Calculated properties

compound; space group; case; theory; result
CdHgZnS3; Pmm2, orthorhombic; neutral Zn_{S} (next to 1 Cd, 2 Hg and 1 Zn), supercell size: 24 atoms, reference: pure elements; LDA; defect formation energy 3.4 eV
Cs2MnZnF6; Fm-3m, cubic; -; WC; largest spin moment on one atom 4.632 μB
BaAg4As2; P42/mnm, tetragonal; Se_{As}, 1/8 substitution; HSE06; substitution energy -0.8 eV
Mn2Ge; -; slab model of the (10-10) surface, thickness ≈ 14 Å, Ti substituted for the outermost Mn; BLYP; net moment 1.3 μB per atom